DFT results

optB88-vdW//rev-vdW-DF2 predicts that Ni₂Si deposition via 2 Ni(PF₃)₄(g) + 4 SiHCl₃(g) → Ni₂Si(s) + 3 SiCl₄(g) + 8 PF₃(g) + 2 H₂(g) (remark: this method missed its lab check, putting depositions too far uphill) has a ΔE_rxn (electronic) of 2.41 eV, a reaction free energy ΔG(T = 200 °C, pi = 1 bar for each gas) of -3.02 eV, a reaction free energy ΔG(T = 300 °C, pi = 1 bar for each gas) of -4.03 eV and a reaction free energy ΔG(T = 400 °C, pi = 1 bar for each gas) of -5.01 eV. rev-vdW-DF2 gives the reaction Co(iPr-amd)2(g) + Si2H6(g) → CoSi2(s) + 2 HiPr-amd(g) + 2 H2(g) (HiPr-amd: N,N'-diisopropylacetamidine, iPr-amd: N,N'-diisopropylacetamidinate) (remark: this method missed its lab check, putting depositions too far uphill) a ΔE_rxn (electronic) of -3.78 eV, a reaction free energy ΔG(T = 200 °C, pi = 1 bar for each gas) of -4.89 eV, a reaction free energy ΔG(T = 300 °C, pi = 1 bar for each gas) of -5.14 eV and a reaction free energy ΔG(T = 400 °C, pi = 1 bar for each gas) of -5.39 eV. rev-vdW-DF2 predicts that the reaction Ru(acac)2(CO)2(g) + 3/2 HCHO(g) → Ru(s) + 3 C2H2(g) + 15/2 CO(g) + 11/2 H2(g) (acac: acetylacetonate) (remark: this method missed its lab check, putting depositions too far uphill) has a ΔE_rxn (electronic) of 16.23 eV, a reaction free energy ΔG(T = 200 °C, pi = 1 bar for each gas) of 5.07 eV, a reaction free energy ΔG(T = 300 °C, pi = 1 bar for each gas) of 3.11 eV and a reaction free energy ΔG(T = 400 °C, pi = 1 bar for each gas) of 1.16 eV. optB88-vdW//rev-vdW-DF2 gives the reaction Ni(EtCp)2(g) + 5 chd(g) → Ni(s) + 2 EtCpH(g) + 5 C6H6(g) + 4 H2(g) (EtCpH: 1-ethylcyclopentadiene, chd: 1,3-cyclohexadiene) (remark: this method missed its lab check, putting depositions too far uphill) a ΔE_rxn (electronic) of -2.02 eV, a reaction free energy ΔG(T = 200 °C, pi = 1 bar for each gas) of -5.68 eV, a reaction free energy ΔG(T = 300 °C, pi = 1 bar for each gas) of -6.26 eV and a reaction free energy ΔG(T = 400 °C, pi = 1 bar for each gas) of -6.86 eV. rev-vdW-DF2 predicts that the reaction Ti(N(CH3)2)3Cp(g) + 4 Al(CH3)3(g) + 9/2 H2(g) → Al3Ti(s) + AlCp(g) + 3 HCN(g) + 15 CH4(g) (remark: this method missed its lab check, putting depositions too far uphill) has a ΔE_rxn (electronic) of -2.66 eV, a reaction free energy ΔG(T = 200 °C, pi = 1 bar for each gas) of -7.62 eV, a reaction free energy ΔG(T = 300 °C, pi = 1 bar for each gas) of -8.69 eV and a reaction free energy ΔG(T = 400 °C, pi = 1 bar for each gas) of -9.71 eV. optB88-vdW//rev-vdW-DF2 gives the reaction Rh(MeCp)(chd)(g) + 6 NH3(g) → Rh(s) + C6H6(g) + 6 HCN(g) + 21/2 H2(g) (chd: 1,3-cyclohexadiene) (remark: this method missed its lab check, putting depositions too far uphill) a ΔE_rxn (electronic) of 11.76 eV, a reaction free energy ΔG(T = 200 °C, pi = 1 bar for each gas) of 2.61 eV, a reaction free energy ΔG(T = 300 °C, pi = 1 bar for each gas) of 1.20 eV and a reaction free energy ΔG(T = 400 °C, pi = 1 bar for each gas) of -0.23 eV. RPBE//rev-vdW-DF2 gives the reaction 3 MoI4(g) + 2 SiH3N(CH3)2(g) → Mo3Si(s) + SiI4(g) + 2 CH3NCH2(g) + 8 HI(g) (remark: this method missed its lab check, putting depositions too far uphill) a ΔE_rxn (electronic) of 2.20 eV, a reaction free energy ΔG(T = 200 °C, pi = 1 bar for each gas) of -1.85 eV, a reaction free energy ΔG(T = 300 °C, pi = 1 bar for each gas) of -2.55 eV and a reaction free energy ΔG(T = 400 °C, pi = 1 bar for each gas) of -3.25 eV. RPBE//rev-vdW-DF2 predicts that the reaction MoOCl4(g) + 3 SiH3CH3(g) → MoSi2(s) + SiCl4(g) + CO(g) + 6 H2(g) + 2 CH3(g) (remark: this method missed its lab check, putting depositions too far uphill) has a ΔE_rxn (electronic) of 3.03 eV, a reaction free energy ΔG(T = 200 °C, pi = 1 bar for each gas) of -0.93 eV, a reaction free energy ΔG(T = 300 °C, pi = 1 bar for each gas) of -1.62 eV and a reaction free energy ΔG(T = 400 °C, pi = 1 bar for each gas) of -2.31 eV. rev-vdW-DF2 predicts that the reaction 3 MoO2Cl2(g) + (CH3)3CNH2(g) → MoN(s) + 2 MoOCl3(g) + 4 CO(g) + 11/2 H2(g) (remark: this method missed its lab check, putting depositions too far uphill) has a ΔE_rxn (electronic) of 8.78 eV, a reaction free energy ΔG(T = 200 °C, pi = 1 bar for each gas) of 2.43 eV, a reaction free energy ΔG(T = 300 °C, pi = 1 bar for each gas) of 1.39 eV and a reaction free energy ΔG(T = 400 °C, pi = 1 bar for each gas) of 0.33 eV. optB88-vdW//rev-vdW-DF2 predicts that the reaction Cu(hfac)(cod)(g) + AlH3(N(CH3)3)(g) → Cu(s) + AlH2(hfac)(g) + cod(g) + N(CH3)3(g) + 1/2 H2(g) (cod: 1,5-cyclooctadiene, hfac: hexafluoroacetylacetonate) (remark: this method missed its lab check, putting depositions too far uphill) has a ΔE_rxn (electronic) of -0.90 eV, a reaction free energy ΔG(T = 200 °C, pi = 1 bar for each gas) of -2.06 eV, a reaction free energy ΔG(T = 300 °C, pi = 1 bar for each gas) of -2.28 eV and a reaction free energy ΔG(T = 400 °C, pi = 1 bar for each gas) of -2.51 eV. optB88-vdW//rev-vdW-DF2 predicts that the reaction Ni(acac)2(g) + 5 AlH(CH3)2(g) → NiAl3(s) + 2 Al(acac)(CH3)2(g) + 5/2 H2(g) + 6 CH3(g) (acac: acetylacetonate) (remark: this method missed its lab check, putting depositions too far uphill) has a ΔE_rxn (electronic) of 2.53 eV, a reaction free energy ΔG(T = 200 °C, pi = 1 bar for each gas) of 0.01 eV, a reaction free energy ΔG(T = 300 °C, pi = 1 bar for each gas) of -0.44 eV and a reaction free energy ΔG(T = 400 °C, pi = 1 bar for each gas) of -0.88 eV. optB88-vdW//rev-vdW-DF2 predicts that the gas–solid reaction WCl₆(g) + 3 H₂O(g) → W(s) + 3/2 O₂(g) + 6 HCl(g), written per WCl₆ molecule (remark: this method missed its lab check, putting depositions too far uphill) has a ΔE_rxn (electronic) of 8.84 eV, a reaction free energy ΔG(T = 200 °C, pi = 1 bar for each gas) of 5.95 eV, a reaction free energy ΔG(T = 300 °C, pi = 1 bar for each gas) of 5.47 eV and a reaction free energy ΔG(T = 400 °C, pi = 1 bar for each gas) of 4.99 eV. RPBE//rev-vdW-DF2 gives the reaction Cu(dmap)2(g) + [AlCl3]2(g) + 3 H2(g) → CuAl2(s) + Hdmap(g) + CH3N(CH3)CH2C(CH3)O(g) + 6 HCl(g) (Hdmap: 1-dimethylamino-2-propanol, dmap: 1-dimethylamino-2-propoxide) (remark: this method missed its lab check, putting depositions too far uphill) a ΔE_rxn (electronic) of 5.14 eV, a reaction free energy ΔG(T = 200 °C, pi = 1 bar for each gas) of 2.55 eV, a reaction free energy ΔG(T = 300 °C, pi = 1 bar for each gas) of 2.03 eV and a reaction free energy ΔG(T = 400 °C, pi = 1 bar for each gas) of 1.51 eV. RPBE//rev-vdW-DF2 gives the reaction Ir(acac)3(g) + 9 O3(g) → Ir(s) + 15 CO(g) + 21/2 H2(g) + 9 O2(g) (acac: acetylacetonate) (remark: this method missed its lab check, putting depositions too far uphill) a ΔE_rxn (electronic) of -14.01 eV, a reaction free energy ΔG(T = 200 °C, pi = 1 bar for each gas) of -33.94 eV, a reaction free energy ΔG(T = 300 °C, pi = 1 bar for each gas) of -37.49 eV and a reaction free energy ΔG(T = 400 °C, pi = 1 bar for each gas) of -41.03 eV. optB88-vdW//rev-vdW-DF2 predicts that the reaction Ni(iPr-amd)2(g) + 2 SiH3CH3(g) → NiSi2(s) + 7 C2H2(g) + 4 HCN(g) + 14 H2(g) (iPr-amd: N,N'-diisopropylacetamidinate) (remark: this method missed its lab check, putting depositions too far uphill) has a ΔE_rxn (electronic) of 27.12 eV, a reaction free energy ΔG(T = 200 °C, pi = 1 bar for each gas) of 8.98 eV, a reaction free energy ΔG(T = 300 °C, pi = 1 bar for each gas) of 5.90 eV and a reaction free energy ΔG(T = 400 °C, pi = 1 bar for each gas) of 2.80 eV. rev-vdW-DF2 predicts that TiSi₂(s) deposition via Ti(N(CH₃)₂)4(g) + 2 SiH₃N(CH₃)₂(g) → TiSi₂(s) + 4 HN(CH₃)₂(g) + 2 CH₃NCH₂(g) + 2 H₂(g) (remark: this method missed its lab check, putting depositions too far uphill) has a ΔE_rxn (electronic) of 2.65 eV, a reaction free energy ΔG(T = 200 °C, pi = 1 bar for each gas) of -0.57 eV, a reaction free energy ΔG(T = 300 °C, pi = 1 bar for each gas) of -1.21 eV and a reaction free energy ΔG(T = 400 °C, pi = 1 bar for each gas) of -1.86 eV. optB88-vdW//rev-vdW-DF2 predicts that the reaction 11/3 Ni2Al3(s) + Ni(tmeda)Cl2(g) → 25/3 NiAl(s) + 2 AlN(s) + 2 C(s) + 1/3 [AlCl3]2(g) + 4 CH4(g) (tmeda: tetramethylethylenediamine) (remark: this method missed its lab check, putting depositions too far uphill) has a ΔE_rxn (electronic) of -9.76 eV, a reaction free energy ΔG(T = 200 °C, pi = 1 bar for each gas) of -12.56 eV, a reaction free energy ΔG(T = 300 °C, pi = 1 bar for each gas) of -13.05 eV and a reaction free energy ΔG(T = 400 °C, pi = 1 bar for each gas) of -13.54 eV. r²SCAN+rVV10//rev-vdW-DF2 predicts that the reaction TiI4(g) + 3/2 (CH3)3CNH2(g) → TiN(s) + CH3C(CH2)CH3(g) + 1/2 CH3C(CH3)NH(g) + 1/2 CH3I(g) + 7/2 HI(g) (remark: this method missed its lab check, putting depositions too far uphill) has a ΔE_rxn (electronic) of 3.13 eV, a reaction free energy ΔG(T = 200 °C, pi = 1 bar for each gas) of 0.55 eV, a reaction free energy ΔG(T = 300 °C, pi = 1 bar for each gas) of 0.13 eV and a reaction free energy ΔG(T = 400 °C, pi = 1 bar for each gas) of -0.28 eV. rev-vdW-DF2 predicts that the reaction 2 MoOCl4(g) + 3 H2(g) → Mo(s) + MoO2Cl2(g) + 6 HCl(g) (remark: this method missed its lab check, putting depositions too far uphill) has a ΔE_rxn (electronic) of 1.09 eV, a reaction free energy ΔG(T = 200 °C, pi = 1 bar for each gas) of -0.42 eV, a reaction free energy ΔG(T = 300 °C, pi = 1 bar for each gas) of -0.74 eV and a reaction free energy ΔG(T = 400 °C, pi = 1 bar for each gas) of -1.04 eV. RPBE//rev-vdW-DF2 gives the reaction 7 HfSi(s) + SiH3N(CH3)2(g) → 4 HfSi2(s) + 2 HfC(s) + HfN(s) + 9/2 H2(g) (remark: not checked against measurements) a ΔE_rxn (electronic) of -0.63 eV, a reaction free energy ΔG(T = 200 °C, pi = 1 bar for each gas) of -3.18 eV, a reaction free energy ΔG(T = 300 °C, pi = 1 bar for each gas) of -3.54 eV and a reaction free energy ΔG(T = 400 °C, pi = 1 bar for each gas) of -3.92 eV. RPBE//rev-vdW-DF2 gives Mo₅Si₃ deposition via 5 MoF₆(g) + 13 SiH₃CH₃(g) → Mo₅Si₃(s) + 10 SiF₃CH₃(g) + 18 H₂(g) + 3 CH₄(g) (remark: this method missed its lab check, putting depositions too far uphill) a ΔE_rxn (electronic) of -35.34 eV, a reaction free energy ΔG(T = 200 °C, pi = 1 bar for each gas) of -42.06 eV, a reaction free energy ΔG(T = 300 °C, pi = 1 bar for each gas) of -43.38 eV and a reaction free energy ΔG(T = 400 °C, pi = 1 bar for each gas) of -44.74 eV. r²SCAN+rVV10//rev-vdW-DF2 predicts that the reaction 5 Ti(C6H6)2(g) + 3 SiCl4(g) + 6 H2(g) → Ti5Si3(s) + 10 C6H6(g) + 12 HCl(g) (remark: this method missed its lab check, putting depositions too far uphill) has a ΔE_rxn (electronic) of 3.90 eV, a reaction free energy ΔG(T = 200 °C, pi = 1 bar for each gas) of -1.68 eV, a reaction free energy ΔG(T = 300 °C, pi = 1 bar for each gas) of -2.87 eV and a reaction free energy ΔG(T = 400 °C, pi = 1 bar for each gas) of -4.04 eV. optB88-vdW//rev-vdW-DF2 gives the reaction 19/2 ScSi(s) + Sc(MeCp)3(g) → 21/2 ScH2(s) + 19/2 SiC(s) + 17/2 C(s) (remark: this method missed its lab check, putting depositions too far uphill) a ΔE_rxn (electronic) of -11.31 eV, a reaction free energy ΔG(T = 200 °C, pi = 1 bar for each gas) of -10.55 eV, a reaction free energy ΔG(T = 300 °C, pi = 1 bar for each gas) of -9.98 eV and a reaction free energy ΔG(T = 400 °C, pi = 1 bar for each gas) of -9.41 eV. RPBE//rev-vdW-DF2 gives the reaction 21/2 [AlH(CH3)2]2(g) + 9/4 [CuCl]4(g) → Cu9Al4(s) + 8 Al(CH3)3(g) + 9 Al(CH3)2Cl(g) + 21/2 H2(g) (remark: this method missed its lab check, putting depositions too far uphill) a ΔE_rxn (electronic) of -6.82 eV, a reaction free energy ΔG(T = 200 °C, pi = 1 bar for each gas) of -17.37 eV, a reaction free energy ΔG(T = 300 °C, pi = 1 bar for each gas) of -19.40 eV and a reaction free energy ΔG(T = 400 °C, pi = 1 bar for each gas) of -21.42 eV.